DFT results

* LuCo2Ge2 (I4/mmm): PET-OMat-S (machine-learned potential) formation energy per atom -0.57 eV/atom
* monoclinic Na10CuAgAs4 (sodium copper silver arsenide) (P2/m): HSE06 hybrid DFT (remark: doubtful: it includes the strain energy of another functional's geometry) mixing energy relative to Na5AgAs2 and Na5CuAs2 in the R-3m structure 1.421 meV/atom
* rhombohedral Ta3TiC4 (tantalum titanium carbide) (R-3m), (11-20) slab, t_film = 6.2 Å: HSE06 hybrid DFT computed electronic band gap 0.00 eV
* H4AlInCl10 (P1): MACE-MPA-0+D3(BJ) (machine-learned potential) Hill-averaged shear modulus G_H 4.02 GPa, VRH Young's modulus 9.99 GPa, highest Γ-point phonon frequency of the simulation cell 2553 cm^-1, mixing energy relative to H2AlCl5 and H2InCl5 in the P1 structure -0.782 meV/atom, Poisson's ratio (Hill) 0.242
* Mo7Cr (R-3m), W substituting for Cr, 1 in 4: rMS-RPBEl electronic density of states near the Fermi level (within about 0.4 eV) 0.678 states/eV per atom
* trigonal Mn2Rh3Ge (manganese rhodium germanide) (P-3m1), (11-20) slab, t_film = 8.5 Å: HSE06 hybrid DFT work function Φ 4.46 eV
* GaAl2N2As (P3m1), Hg substituting for Al (site 3 of 4), 1 in 16: r²SCAN+D4 electronic density of states near the Fermi level (within about 0.4 eV) 0.067 states/eV per atom
* trigonal K2BaMnV2O8 (P-3m1), neutral vanadium vacancy, 28-atom cell, μ_i = μ_i(pure element): mBEEF (remark: doubtful: it includes the strain energy of another functional's geometry) formation energy E_f 9.54 eV
* monoclinic Ag-Pd-Cu compound Ag9PdCu6 (Pm), closely spaced impurity pair: r²SCAN+SOC electronic density of states near the Fermi level (within about 0.4 eV) 0.271 states/eV per atom
* Au6GeBi2 (P-3m1): HSE06 hybrid DFT computed electronic band gap 0.00 eV
* Sr2Ag2Ga (C2/c), (100) surface, 10.0 Å film: r2SCAN meta-GGA electronic density of states near the Fermi level (within about 0.2 eV) 0.595 states/eV per atom
* tetragonal Sr-Au-Ga-Al compound Sr2Au4Ga3Al (P-4m2), neutral antisite Ga on the Au sublattice (site 1 of 3), 30-atom cell, μ_i = μ_i(pure element): r2SCAN meta-GGA formation energy E_f 0.23 eV
* monoclinic Y2Sc4InN7 (yttrium scandium indium nitride) (C2/m), neutral Sc vacancy (site 1 of 2), 42-site supercell: r2SCAN meta-GGA avg. 1NN radial relaxation around the defect (+ outward, − inward) 0.172 Å, maximum displacement of a host atom from its unrelaxed position 0.222 Å
* Mg4Au3Bi (R-3m): r²SCAN+SOC electronic density of states near the Fermi level (within about 0.4 eV) 0.289 states/eV per atom
* cubic La-Ni-Sn compound La6NiSn2 (111) (Fm-3m), t_film = 11.7 Å: PET-OMat-S (machine-learned potential) surface energy γ 0.48 J/m2
* tetragonal Rh-Ag-Zn compound RhAg2Zn5 (I4/mmm): DFT (PBEsol) (remark: without LO-TO splitting) highest phonon wavenumber at q = 0 (without LO–TO splitting) 206 cm^-1
* hexagonal Y6RuSb2 (yttrium ruthenium antimonide) (P-62m), (10-10) slab, t_film = 21.1 Å: HSE12s electronic density of states near the Fermi level (within about 0.2 eV) 0.753 states/eV per atom
* monoclinic Pb3SeTe2 (C2/c): DFT (PBEsol) volume 31.7 Å³ per atom
* orthorhombic Pd8Zn2As (palladium zinc arsenide) (Immm), neutral antisite Zn on the Pd sublattice (next to 8 Pd and 4 Zn), 33-atom cell, μ_i = μ_i(pure element): optB88-vdW (remark: doubtful: it includes the strain energy of another functional's geometry) formation energy E_f -0.77 eV
* tetragonal BaO (barium oxide) (P4_2/mnm): AM05 volume 26.9 Å³ per atom
* orthorhombic NaCl (sodium chloride) (Immm), Te-on-Cl substitution, (110)-oriented, in-plane biaxial strain of +0.75%, 1 of 16 sites doped: WC (remark: doubtful: it includes the strain energy of another functional's geometry) energy of substitution 4.10 eV
* tetragonal Ir-Pt compound Ir8Pt (100) (I4/mmm), t_film = 16.3 Å: HSE12s work function Φ 4.77 eV
* rhombohedral Zr-Ta-Ir-Ga compound ZrTa2Ir2Ga2 (R-3m), neutral Ir vacancy, 28-site supercell: vdW-DF-C09 electronic density of states near the Fermi level (within about 0.4 eV) 0.569 states/eV per atom
* hexagonal ScRuSi (scandium ruthenium silicide) (P-62m): DFT-LDA volume 14.7 Å³ per atom